First-principles data

the gas-phase dissociative ionization e⁻ + Si(SiH3)F2 → SiF2 + SiH3⁺ + 2 e⁻ was studied in r2SCAN-D4//ωB97X-D3(BJ) (remark: not checked against measurements), where its thermodynamic threshold (T = 0 K) equals 9.72 eV.
Within PBE0-D3(BJ)//ωB97X-D3(BJ), the gas-phase ion-pair formation e⁻ + Si(NEtMe)(OMe)3 → Si(OMe)3⁻ + NEtMe⁺ (rearranged) + e⁻ (remark: not checked against measurements) is found to have a thermodynamic threshold (T = 0 K) of 8.11 eV.
the Ti⁻ + Cl channel of DEA to gaseous TiCl was studied in PBE0-D3(BJ)//ωB97X-D3(BJ) (remark: not checked against measurements), where its thermodynamic threshold (T = 0 K) equals 4.32 eV.
Within B2GP-PLYP-D3(BJ)//ωB97X-D3(BJ), the electron-induced cleavage of a free TiF4(CO) molecule into neutral TiF4, the CO⁺ fragment ion and 2 outgoing electrons (remark: not checked against measurements) is found to have a thermodynamic threshold (T = 0 K) of 14.18 eV.
the gas-phase dissociative ionization e⁻ + InBr3(SMe2) → InBr3⁺ + Me2S + 2 e⁻ was studied in PBE0-D3(BJ)//ωB97X-D3(BJ) (remark: not checked against measurements), where its thermodynamic threshold (T = 0 K) equals 11.15 eV.
the gas-phase dissociative ionization e⁻ + HfCl(NMe2)2 → HfCl(NMe2)⁺ + NMe2 + 2 e⁻ was studied in r2SCAN-D4//ωB97X-D3(BJ) (remark: not checked against measurements), where its thermodynamic threshold (T = 0 K) equals 10.29 eV.
the gas-phase dissociative ionization e⁻ + GeF4(PMe3) → GeF3(PMe3)⁺ (as loosely held pieces) + F + 2 e⁻ was studied in B2GP-PLYP-D3(BJ)//ωB97X-D3(BJ) (remark: not checked against measurements), where its thermodynamic threshold (T = 0 K) equals 10.47 eV.
the gas-phase ion-pair formation e⁻ + W(CO)(PH3) → W(PH3)⁻ (rearranged) + CO⁺ + e⁻ was studied in CCSD(T)//ωB97X-D3(BJ) (remark: not checked against measurements), where its thermodynamic threshold (T = 0 K) equals 13.44 eV.
Within ωB97M-V//ωB97X-D3(BJ), ion-pair production in the gas phase (e + GeH(NH2)3 → GeH(NH2)2⁺ + NH2⁻ + e) (remark: not checked against measurements) is found to have a thermodynamic threshold (T = 0 K) of 9.27 eV.
Within ωB97M-V//ωB97X-D3(BJ), the gas-phase dissociative electron attachment e⁻ + GaMe(NMe2) → Ga(NMe2) + CH3⁻ (remark: not checked against measurements) is found to have a thermodynamic threshold (T = 0 K) of 1.01 eV.
the gas-phase ion-pair formation e⁻ + Sn(CH2Ph)Cl3 → SnCl3⁻ + CH2Ph⁺ + e⁻ was studied in r2SCAN-D4//ωB97X-D3(BJ) (remark: not checked against measurements), where its thermodynamic threshold (T = 0 K) equals 5.47 eV.
the gas-phase dissociative ionization e⁻ + IrMeCl → IrMe + Cl⁺ + 2 e⁻ was studied in r2SCAN-D4//ωB97X-D3(BJ) (remark: not checked against measurements; a ground state's spin is unsure), where its thermodynamic threshold (T = 0 K) equals 16.49 eV.
the gas-phase dipolar dissociation e⁻ + Rh(C2H4)(CO) → Rh(CO)⁻ + C2H4⁺ + e⁻ was studied in ωB97M-V//ωB97X-D3(BJ) (remark: not checked against measurements), where its thermodynamic threshold (T = 0 K) equals 10.60 eV.
Within B2GP-PLYP-D3(BJ)//ωB97X-D3(BJ), the dissociative attachment process e + GeH(NH2)2 → H⁻ + Ge(NH2)2 in the gas phase (remark: not checked against measurements) is found to have a thermodynamic threshold (T = 0 K) of 0.60 eV.
the gas-phase dissociative electron attachment e⁻ + Ir(acac)(CO) → Ir(CO)⁻ + acac (acac: acetylacetonato) was studied in r2SCAN-D4//ωB97X-D3(BJ) (remark: not checked against measurements), where its thermodynamic threshold (T = 0 K) equals 2.45 eV.
Within ωB97M-V//ωB97X-D3(BJ), dissociative ionization of gaseous SiH2Br into SiHBr + H⁺ + 2 e⁻ by electron impact (remark: not checked against measurements) is found to have a thermodynamic threshold (T = 0 K) of 15.82 eV.
Within ωB97M-V//ωB97X-D3(BJ), dissociative ionization of gaseous CHF2CHF into CHF2CH + F⁺ + 2 e⁻ by electron impact (parent molecule: 1,2,2-trifluoroethyl radical) (remark: not checked against measurements) is found to have a thermodynamic threshold (T = 0 K) of 22.66 eV.
Within B2GP-PLYP-D3(BJ)//ωB97X-D3(BJ), the gas-phase dissociative ionization e⁻ + SnMeEt → SnEt⁺ + CH3 + 2 e⁻ (remark: not checked against measurements) is found to have a thermodynamic threshold (T = 0 K) of 8.97 eV.
Within B2GP-PLYP-D3(BJ)//ωB97X-D3(BJ), the gas-phase dissociative electron attachment e⁻ + RhCp(CO)(SMe2) → RhCp(CO)⁻ + Me2S (remark: not checked against measurements) is found to have a thermodynamic threshold (T = 0 K) of 0.34 eV.
the gas-phase dissociative electron attachment e⁻ + BH2(NHMe) → BH2 + NHMe⁻ was studied in ωB97M-V//ωB97X-D3(BJ) (remark: not checked against measurements), where its thermodynamic threshold (T = 0 K) equals 5.52 eV.
the gas-phase dissociative ionization e⁻ + Sr(allyl)2 → Sr(allyl)⁺ + allyl + 2 e⁻ was studied in ωB97M-V//ωB97X-D3(BJ) (remark: not checked against measurements), where its thermodynamic threshold (T = 0 K) equals 7.37 eV.
the gas-phase dissociative electron attachment e⁻ + Ni(OMe) → Ni + OCH3⁻ was studied in CCSD(T)//ωB97X-D3(BJ) (remark: not checked against measurements; spin-contaminated), where its thermodynamic threshold (T = 0 K) equals 1.34 eV.
the gas-phase dissociative ionization e⁻ + AlH(SMe) → Al(SMe)⁺ + H + 2 e⁻ was studied in ωB97M-V//ωB97X-D3(BJ) (remark: not checked against measurements), where its thermodynamic threshold (T = 0 K) equals 9.89 eV.
Within B2GP-PLYP-D3(BJ)//ωB97X-D3(BJ), the gas-phase EI fragmentation ZrF2(NH2) + e⁻ → [ZrF(NH2)]⁺ + F + 2e⁻ (remark: not checked against measurements) is found to have a thermodynamic threshold (T = 0 K) of 13.51 eV.